DFT results

DFT (PBE) predicts that YIn$_3$O$_6$ [R3] (remark: doubtful) has a direction-averaged hole mass m$_h$ (harmonic mean) of 3.422 m0.
PBE+U gives Li$_2$CdCoF$_7$ [Ima2] a magnetic moment of 0.00 μB/atom.
DFT (PBEsol) predicts that Li$_4$NbO$_4$ [I4/m] has an a-axis lattice constant of 7.613 Å, a length of lattice vector c of 3.264 Å, a ρ$_{calc}$ of 3.242 g/cm^3 and a mean NN distance of 1.921 Å.
DFT (PBEsol) gives WRuIr$_2$O$_8$ [Pmmm] a near-Fermi-level density of states (DOS, window half-width ≈ 0.4 eV) of 0.472 states/eV per atom.